First-principles data

Formula  Space group  Theory  Result
AlITe (100) surface  P2₁/c  r²SCAN+rVV10  ionisation energy 6.3 eV
Bi₈CoO₂₈Si₇  P1  r²SCAN  bulk modulus K 69 GPa
In₃N₄Y  Cm  r²SCAN  total magnetic moment per atom 0.0 Bohr magnetons per atom
Al₂Mo  P6₂22  r²SCAN  V/N 15 Å³ per atom